Calculated properties

With HSE06 on r2SCAN geometries, we obtain for an O atom (bonded to 2 In and 1 Zn; 2.64 Å from the defect) at an O vacancy holding two H (charge 0; as two H on metals; the missing O was bonded to 1 Ga and 3 Zn; nearest metals Zn at 1.7 Å, Zn at 1.9 Å, Zn at 2.5 Å, Ga at 3.1 Å and In at 3.4 Å) in a-InGaZnO4 (remark: such values missed their lab check; a learned potential made the glass) a ¹⁷O QCC (C_Q) of 5.20 MHz.